First-principles data

Q: What does r2SCAN+rVV10 give for Ba6BiS2I3 (space group C2/m)?
A: The formation energy is -1.89 eV/atom.

Task: estimate the DFT (r2SCAN) result for Sr2IrPt3Sn4 (space group P-4m2).
Answer: width of hyperbolic range 0.00 eV and mean interband ε2 from 800 to 2500 nm 36

Q: What does r2SCAN+rVV10 give for Ta2NiS6 (space group C2/m, #12)?
A: The mean Bader basin volume (Ni) is 12.0 Å³, the mean Bader basin volume (Ta) is 11.7 Å³ and the mean Bader basin volume (S) is 22.6 Å³.

Q: What does r2SCAN+rVV10 give for C5H9N2O8Yb (space group C222_1, #20)?
A: The elastic constant (C44) is 20.4 GPa, the elastic constant (C55) is 19.5 GPa and the elastic constant (C66) is 10.4 GPa.

Q: What does DFT (r2SCAN) give for CuInO(PO4) (space group Pnma, #62)?
A: The electrons per atom (filled shells, P 3p) is 1.0, the band centre from the valence band top (filled shells, P 3p) is -5.93 eV, the electrons per atom (filled shells, O 2p) is 5.0 and the band centre from the valence band top (filled shells, O 2p) is -3.56 eV.

Q: What does DFT (r2SCAN) give for La3Ir2Pd2Sn4 (space group Immm)?
A: The mean interband ε2 from 800 to 2500 nm is 29.

Task: estimate the DFT (r2SCAN) result for CuHf2F11 (space group C2/c).
Answer: bulk modulus 64 GPa

Q: What does r2SCAN+rVV10 give for CaY2P (space group R-3m, #166)?
A: The absorption of a small sphere in water (400 to 700 nm) is 27 μm²/μm³ and the absorption of a small sphere in water (700 to 1350 nm) is 11 μm²/μm³.

Q: What does DFT (r2SCAN) give for La2Mn2O3Se2 (space group I4/mmm, #139)?
A: The mean Bader charge (La) is 2.06 e, the mean Bader charge (Mn) is 1.27 e, the mean Bader charge (O) is -1.36 e and the mean Bader charge (Se) is -1.28 e.

Task: estimate the DFT (r2SCAN) result for Ag4CuSn3Se8 (space group C2/m, #12).
Answer: nearest neighbours (Cu–Se) 2.49 Å, nearest neighbours (Ag–Se) 2.57 Å and nearest neighbours (Sn–Se) 2.80 Å

Q: What does r2SCAN+rVV10 give for Rb3Na3MgBr8 (space group R-3m, #166)?
A: The nearest neighbours (Mg–Br) is 2.73 Å, the nearest neighbours (Na–Br) is 2.96 Å and the nearest neighbours (Rb–Br) is 3.35 Å.

Task: estimate the r2SCAN+rVV10 result for Ca3N (space group P6_3/mcm, #193).
Answer: field gradient Vzz (Ca) 5.16 ×10²¹ V/m², field gradient's asymmetry (Ca) 0.40, quadrupole coupling size (Ca) 5.09 MHz, highest NQR line (Ca) 1.07 MHz, field gradient Vzz (N) -2.62 ×10²¹ V/m² and field gradient's asymmetry (N) 0.00

Q: What does DFT (r2SCAN) give for MgCo2RhC (space group P4/mmm, #123)?
A: The log moment slope with log volume is 1.98 and the hydrostatic bulk modulus is 170 GPa.

Q: What does r2SCAN shifted to the HSE06 gap give for LiBaAcO3 (space group Cmcm, #63)?
A: The refractive index at 589 nm (along a) is 1.97, the refractive index at 589 nm (along b) is 1.92 and the refractive index at 589 nm (along c) is 1.92.

Q: What does DFT (r2SCAN) give for BaCaGa (space group P4/nmm, #129)?
A: The magnetisation is 0.097 T and the spin polarisation at Fermi level is -76 %.

Q: What does DFT (r2SCAN) give for Ca2PtAu3Ga4 (space group P-4m2, #115) (remark: metallic, and in good metals electrons carry most of the heat)?
A: The bulk over shear modulus is 3.79, the longitudinal sound speed is 3.56 km/s, the transverse sound speed is 1.57 km/s, the mean sound speed is 1.77 km/s, the Debye temperature is 195 K and the minimum lattice thermal conductivity is 0.51 W/(m K).